Computed values

formula, system, functional, remark, result
Cu replacing Co at the coincidence-site interface joining the (001) face of B20 CoSi to the Ta-terminated (0001) face of WC-structured TaN, "most energetically favourable site, 1 impurity atom per 1.54 nm², cell matching 8:21, misorientation 0°, strain on TaN -0.5%/-1.5%", DFT (r2SCAN), "an idealized interface, with no sites tried inside the TaN; r2SCAN probably overstates its magnetism; the host has moments that may be an artifact; the interface was relaxed in a higher electronic state", r_min(Cu–Si) measured from the solute 2.41 Å; r_min(Cu–Co) measured from the solute 2.52 Å; r_min(Cu–Ta) measured from the solute 2.96 Å; Bader partial charge of the Cu impurity atom -0.05 e; Voronoi volume of the Cu solute 13.0 Å³
"Si-site Cu at the commensurate MoSi2(110)/TaN(0001) heterointerface, with tetragonal MoSi2 and Ta-terminated TaN of WC type", "most energetically favourable site, 1 impurity atom per 0.71 nm², cell matching 4:9, misorientation 0.1°, strain on TaN 2.8%/2.5%", DFT (r2SCAN), "an idealized interface, with no sites tried inside the TaN", r_min(Cu–Si) measured from the solute 2.41 Å; r_min(Cu–Ta) measured from the solute 2.65 Å; r_min(Cu–Mo) measured from the solute 2.72 Å; Bader partial charge of the Cu impurity atom -0.34 e; Hirshfeld magnetic moment of the Cu solute 0.00 Bohr magnetons; Voronoi volume of the Cu solute 14.1 Å³